## monoclinic Fe2VS4 in Pc, no. 7
r2SCAN+rVV10 results
theoretical minimum direct band gap: 0.42 eV

## LiBi3O6 in P21/c
hybrid DFT (HSE06) results
theoretical minimum direct band gap: 2.86 eV

## monoclinic Li7Si2O6(AsO4) in P2_1, no. 4
hybrid DFT (HSE06) results
theoretical minimum direct band gap: 6.84 eV

## monoclinic bismuth telluroiodide (BiTeI) in C2/m, no. 12
r2SCAN+rVV10 results
theoretical minimum direct band gap: 1.40 eV
experiment: BiTeI (P-3m1): band gap = 0.38 eV

## orthorhombic SrCuScSe3 in Cmcm, no. 63
HSEsol results
theoretical minimum direct band gap: 1.74 eV
ρ_calc: 5.45 g/cm^3
energy relative to the most stable decomposition products: -38 meV atom⁻¹

## triclinic PtSeI in P-1, no. 2
hybrid DFT (HSE06) results
theoretical minimum direct band gap: 0.84 eV

## monoclinic Na4NiPdP4 in C2/m, no. 12
hybrid DFT (HSE06) results
theoretical minimum direct band gap: 1.22 eV

## hexagonal CsNbBr3 in P6_3/mmc, no. 194
hybrid DFT (HSE06) results
theoretical minimum direct band gap: 2.37 eV
ρ_calc: 4.62 g/cm^3